First-principles data

| crystal | space group | case | method | theoretical band gap [eV] |
|---|---|---|---|---|
| WMoS2Te2 | #6 | - | HSE06+D3(BJ) | 1.00 |
| ThAu2In | Fm-3m | - | GGA-PBEsol | 0.00 |
| Zr6AlO(11-20) surface | #148 | 12.5 Å film | HISS | 0.00 |
| B5N4P | I-4m2 | - | GFN1-xTB (tight binding) | 2.59 |
| CaMgZn2Se4 | Amm2 | - | TASK | 3.36 |
| CaMgSb2 | Pmmn | (100) surface, 6.5 Å film | HSE06 | 0.00 |
| HfV2Ag2 | #63 | - | r²SCAN | 0.00 |
| HoFe3BC | P63/mmc | - | r²SCAN | 0.00 |
| CaSrZnBi2 | #36 | - | GW (G0W0@HSE06) | 0.32 |
| HfCoGe2(101) surface | #129 | 10.4 Å film | GAM | 0.00 |
| BaPtNiAl5 | #44 | - | mBEEF | 0.00 |
| Y2CN2O2(11-20) surface | #164 | 9.2 Å film | optB86b-vdW | 2.78 |